Simulation summary

Sr vacancy in Ba2SrO3 (space group Immm) was studied in r2SCAN with HSE06 band edges (remark: further charges may be stable), where its unpaired electron count at charge -1 equals 1 and its unpaired electron count at charge -2 equals 0.00.

Interstitial O in K$_2$Zn(H$_2$P$_2$O$_7$)$_2$·2H$_2$O (space group No. 2) (in the growth that favours it most) was studied in r2SCAN with HSE06 band edges, where its energy of defect formation with the Fermi level at the gap centre equals 2.31 eV.

Within r2SCAN with HSE06 band edges, Fe on Ge's site in CdGeN2 (space group Pna21) (in equilibrium with the phases into which the crystal would decompose) (remark: further charges may be stable) is found to have an energy of defect formation with the Fermi level at the gap centre of 1.80 eV.

Sn on Bi's site in BiInS3 (space group Pnma) was studied in hybrid DFT (HSE06), where its (−/+) transition level above the valence band equals 1.18 eV and its (−/+) transition level below the conduction band equals 1.00 eV.

A substitutional C impurity at the N site in c-BN was studied in hybrid DFT (HSE06) (remark: further charges may be stable), where its emission bandwidth at 300 K for electron capture by a center of charge 0 equals 0.73 eV.

A substitutional Br impurity at the S site in Ca$_2$P$_2$S$_6$ (space group No. 14) (site 4e at 0.38 0.01 0.76) was studied in hybrid DFT (HSE06) (remark: further charges may be stable), where its (−/+) transition level above the valence band equals 2.24 eV and its (−/+) transition level below the conduction band equals 1.99 eV.

a (10$\bar{1}$0)-oriented TaNiP$_8$ surface (space group No. 163) (outermost layer TaP$_4$, subsurface 2 P) was studied in DFT (r2SCAN), where its mean tensile surface stress (τ$_{11}$ + τ$_{22}$)/2 equals 0.9 N/m.

Within r2SCAN with HSE06 band edges, antisite Th on the Rb sublattice in Rb$_4$ThMo$_4$O$_{16}$ (space group No. 15) (site 8f at 0.11 0.25 0.21) (remark: further charges may be stable) is found to have an unpaired electron count at charge +3 of 0.00, an unpaired electron count at charge +2 of 1, an unpaired electron count at charge +1 of 2 and an unpaired electron count at charge 0 of 3.